Calculated properties

- Ba₃Ge₂Mg (Ibam): LAK (remark: doubtful: it includes the strain energy of another functional's geometry) ΔHf -0.44 eV per atom
- Mo4S5Se2Te, neutral Mo vacancy (next to 5 S and 1 Te) in a sheet, 36-atom cell: DFT (r2SCAN) (remark: doubtful) net spin magnetic moment per cell 0.000 Bohr magnetons
- I₂S₂Ti, freestanding sheet: hybrid DFT (HSE06) computed largest Eg near the Fermi energy 1.778 eV, computed energy gap between occupied and unoccupied states 1.778 eV
- InN₂Sc (Pmc2₁), (010)-oriented surface, 18.3 Å film: DFT-PBEsol electron affinity χ 4.08 eV